1. Ga4BAs5 [R3m]: HSEsol calculated energy gap 0.4 eV
2. body-centered tetragonal In: r2SCAN bulk modulus K 44 GPa; vs measured: bulk modulus = 42 GPa
3. cubic AlSb [F-43m]: PBEsol unit cell dimension a 6.157 Å, mass per unit volume 4.232 g/cm³, mean distance to the closest neighbouring atom 2.666 Å, closest atom–atom distance 2.666 Å; vs measured: a = 6.136 Å (zincblende, 298 K), density = 4.26 g/cm³ (cubic, 298 K)
4. orthorhombic InGa3Sb4 [Amm2], neutral Ga_i, 32-atom supercell: r2SCAN maximum host-atom displacement 0.171 Å
5. rhombohedral InAlS3 [R-3], Hg_Al, 1/6 substitution: PBEsol (remark: doubtful) net magnetic moment of the simulation cell (spin only) 0.000 Bohr magnetons, largest on-site spin moment 0.000 Bohr magnetons
6. (0 0 1) cubic InAs surface [Pa-3], 3.7-Å-thick slab: PBE (remark: doubtful: it includes the strain energy of another functional's geometry) surface energy σ 0.2 J m⁻²; vs measured: InAs (F-43m): surface energy = 0.43 J/m² (single crystal, (110) face, indentation)
7. monoclinic GeCSi2O8 [C2]: MACE-MPA-0 (machine-learned potential) cell volume per atom 13 Å³/atom
8. (1 1 0) rocksalt KF surface, 9.4-Å-thick slab: SevenNet-0 (machine-learned potential) surface energy σ 0.4 J m⁻²
9. AlGa3B2P6 [Pm]: SevenNet-0+D3(BJ) (machine-learned potential) Hill shear modulus 34.24 GPa, Hill Young's modulus EH 91.63 GPa, highest Γ-point phonon frequency of the simulation cell 575.0 cm^-1, mixing energy relative to Ga2BP3 and Al2BP3 in the Pm structure 3.681 meV/atom, polycrystalline Poisson's ratio ν (Hill average) 0.338, Vickers hardness (empirical model) 5.170 GPa
10. hexagonal InTe [P-6m2], two-dimensional crystal, layer number N = 1: LDA (remark: doubtful) CBM effective mass 0.14 mₑ
11. BeZn2S2Se [P3m1]: r2SCAN unit cell dimension a 3.756 Å, c 9.270 Å, mass per unit volume 4.147 g/cm³, mean distance to the closest neighbouring atom 2.271 Å, closest atom–atom distance 2.221 Å
12. hexagonal BaSn5 [P6/mmm]: PBEsol cell volume per atom 29 Å³/atom